Computed values

Compound & System & Functional & Remark & Result \\
\hline
the reaction Ru(tmm)(CO)* → Ru(CO)* + tmm* on Ru(10-15) & tmm: trimethylenemethane & RPBE//rev-vdW-DF2 & - & activation barrier from the adsorbed reactant 0.72 eV \\
(CH$_{3}$)$_{3}$CN* → CH$_{3}$C(CH$_{2}$)(CH$_{3}$)N* + H* on Mo(110) & - & r2SCAN+rVV10//rev-vdW-DF2 & the same calculation in rev-vdW-DF2 missed its lab check & activation barrier from the adsorbed reactant 0.90 eV \\
the reaction CH3OH* → CH2OH* + H* on Rh(111) precovered with 7.0 Cl per nm² & 1.01 nm² cell & r2SCAN+rVV10//rev-vdW-DF2 & the same calculation in rev-vdW-DF2 missed its lab check on clean surfaces' barriers; the slab's lower magnetic state isn't used & activation barrier from the adsorbed reactant 0.97 eV; reverse activation barrier from the separately adsorbed products 0.51 eV; energy of the transition state relative to the gas-phase reactant 0.35 eV; energy of the transition state less that on the clean surface, both relative to the gas 0.53 eV \\